{"formula": "H_i in amorphous InGaZnO4 with a low mass density of 5.53 g/cm³", "xc": "DD-PBE0", "remark": "a learned potential made the glass; not checked against measurements; only 11 of 32 sites gave a value; in r2SCAN it would probably ionise first at some sites; a larger cell would probably lower r2SCAN's barrier at some sites", "σ over sites of the lowest single-hop barrier for metal-bonded H to hydroxyl, charge -1 [eV]": 0.34}